DFT results

wurtzite GaN in P6_3mc, #186, defect pair of a Sn substitutional on Ga and a B substitutional on Ga, charge +1, C1 symmetry, local vibrational mode: the 6th highest of 7, in a phonon gap / DFT (r2SCAN) / share of the mode's kinetic energy (on the defect's B) 0.23 / share of the mode's kinetic energy (on an N 1.65 Å from the defect's B) 0.18 / share of the mode's kinetic energy (on an N 1.70 Å from the defect's B) 0.17 / share of the mode's kinetic energy (on an N 1.63 Å from the defect's B) 0.12 / share of the mode's kinetic energy (on an N 1.67 Å from the defect's B) 0.11 / angle of the motion from the c axis (for the defect's B) 62 degrees
an O vacancy near the interface of amorphous ZrO2 on amorphous Al2O3, 0.1 Å into the amorphous Al2O3 from interface 1 / hybrid DFT (HSE06) (remark: one site in one model; a metastable level; the glass itself may hold the carrier; includes a wider rearrangement of the stack; a lower structure may be missing; this method missed its lab check) / transition level above valence band of amorphous ZrO2 (+2/+1) 4.72 eV
CH3OH on ruthenium(0001) with a chd precoverage of 1.9 per nm², 1.59 nm² cell, chd: 1,3-cyclohexadiene / rev-vdW-DF2 / net Bader charge on the adsorbate -0.03 e / work function change on adsorption -0.04 eV / highest harmonic wavenumber of the adsorbate 3358 cm-1
reaction [CH3][N]1[SiH]2[N]([CH3])[C]12[CH3]* → cyclo[C(CH3)N(CH3)SiHN(CH3)]* on Co(0001) / harmonic transition-state theory on RPBE//rev-vdW-DF2 (remark: it probably has a faster way to split; an earlier saddle may be higher; further bonds break past the saddle) / log10 of the forward rate constant in s⁻¹ (200 °C) -7.0 / log10 of the forward rate constant in s⁻¹ (300 °C) -4.2 / log10 of the forward rate constant in s⁻¹ (400 °C) -2.2 / log10 of the backward rate constant in s⁻¹ (300 °C) 9.9 / log10 of the reaction probability per collision from the gas (300 °C) -2.2
Sn replacing Ti at the (131) twin boundary in C54-phase TiSi2, area per solute 0.73 nm², axis convention a < b < c / RPBE (remark: not checked against measurements) / segregation energy from a substitutional site in bulk TiSi2 (negative if bound) (most stable site) -0.49 eV
vacant Si site near the interface of SiO2 on 4H-SiC(1-100), site coordinated to 4 C in the 4H-SiC layer, at a distance of 2.1 Å from interface 2 / hybrid DFT (HSE06) (remark: one site in one model; one charge is only metastable; this method missed its lab check) / transition level above valence band of 4H-SiC (-2/-3) 3.17 eV / transition level below conduction band of 4H-SiC (-2/-3) -0.04 eV / transition level above valence band of amorphous SiO2 (-2/-3) 5.67 eV / transition level below conduction band of amorphous SiO2 (-2/-3) 1.80 eV
amorphous In-Ga-Zn-O (In:Ga:Zn = 1:3:6), O vacancy holding one H (charge 0; as H on metal; the missing O was bonded to 1 In, 2 Ga and 1 Zn; nearest metals Zn at 1.7 Å, Ga at 1.9 Å, Ga at 2.3 Å, In at 2.7 Å and Ga at 3.2 Å) / hybrid DFT (HSE06) (remark: not checked against measurements; a learned potential made the glass; it may ionize in a larger cell) / energy relative to the mean of the two neighbouring charge states (positive if this form is never stable) 0.69 eV
amorphous HfO2 with 6.7 OH per nm², C atom (in C9H17N2Zr; bonded to H, 2 C and Zr; one of 5 alike) of the adsorbed product of the step O-H* + ZrCp(NMe2)3 → O-Zr(C5H5)(NMe2)2* + HNMe2, coverage 0.84 per nm² / r2SCAN ΔSCF on r2SCAN+rVV10 geometries (remark: its lab check passed, but had no case like this; one small patch, and a learned potential made the glass; the product may have lower forms) / core-level C 1s binding energy (from the vacuum level of the adsorbate-free surface, calibrated to one measured line) 288.92 eV
reaction Ir(MeCp)(cod)* → Ir(cyclo[C(CH2)CHCHCHCH])(cod)* + H* on Ir(100), cod: 1,5-cyclooctadiene / harmonic transition-state theory on optB88-vdW//rev-vdW-DF2 (remark: the same calculation in rev-vdW-DF2 missed its lab check on barriers; an adsorbate's ring lies on the surface, and has nearly left its metal) / log10 of the backward rate constant in s⁻¹ (300 °C, per site at unit coverages) -20.4
tetragonal O4SiZr in I4_1/amd, #141, defect pair of H at an interstitial site and a Zr vacancy defect, charge -1, C1 symmetry, local vibrational mode: the highest of 3, mainly a stretch of O-H / HSE06 at r2SCAN's lattice / harmonic wavenumber 3599 cm-1
reaction Al(N(CH3)2)* + H* → Al* + HN(CH3)2* on Al/Cu-terminated θ-CuAl2(101) / r2SCAN+rVV10//rev-vdW-DF2 (remark: the same calculation in rev-vdW-DF2 missed its lab check; the saddle is only one stage's, and another may be higher; DFT didn't follow the whole path) / activation barrier from the separately adsorbed reactants 1.51 eV
short-circuited TaN(111)/Hf0.5Zr0.5O2(001)/TaN(111) capacitor with a polar Pca2_1 film and Ta-terminated electrodes, 8 cation planes thick, ordered alloy, rock-salt TaN strained to fit the film, abrupt single-domain model, polarization counted from cubic fluorite, with 1/2 O removed and 1/2 N added for each outermost cation at its top interface, polarized away from the top interface, at the interface that the polarization points away from / r2SCAN+rVV10 (remark: not checked against measurements; an electrode reconstructed) / areal density of contacts from the film's Zr to the electrode's N 1.3 per nm² / shortest length of contacts from the film's Zr to the electrode's N 2.28 Å / mean length of contacts from the film's Zr to the electrode's N 2.28 Å / areal density of contacts from the film's Hf to the electrode's N 1.3 per nm² / shortest length of contacts from the film's Hf to the electrode's N 2.53 Å / mean length of contacts from the film's Hf to the electrode's N 2.53 Å